Simulation summary

ordered ZnSe0.5Te0.5 (space group C2/m)
functional: DFT (LDA)
remark: doubtful: it includes the strain energy of another functional's geometry
formation energy: -0.2 eV per atom

cubic perovskite LaScO3
functional: revPBE
formation energy: -3.3 eV per atom

Si2CGe (space group R3m)
functional: SevenNet-0 (machine-learned potential)
formation energy: 0.2 eV per atom

ordered Ga0.2Al0.8Sb (space group Cm)
functional: MACE-MPA-0 (machine-learned potential)
formation energy: -0.2 eV per atom

CrErC4 (space group Pbam)
functional: DFT-PBE
formation energy: 0.4 eV per atom

cubic perovskite PbSnO3 (space group Pm-3m)
functional: DFT (LDA)
formation energy: -1.6 eV per atom

VCaF7 (space group P2_1/m)
functional: PBE+U
formation energy: -3.2 eV per atom

TiHfPb2O6 (space group P4/mmm), relaxed from Pmmm
functional: DFT-PBE
formation energy: -2.4 eV per atom